DFT results

With r2SCAN+rVV10, we obtain for SiCH2Br2 (Ima2) a cell volume per atom of 18.7 A^3/atom.